Simulation summary

- reaction AlCpI2* → AlCpI* + I* on Al-terminated Al3Ti(110): RPBE//rev-vdW-DF2 (remark: this method puts whole depositions too far uphill) reaction energy (each species adsorbed separately) -0.12 eV
- loss of one H atom from adsorbed CH3CH(CH3)OH to the Rh(111) surface, leaving CH3CH(CH3)O* and H*: RPBE//rev-vdW-DF2 (remark: not checked against measurements) reaction energy (each species adsorbed separately) 0.01 eV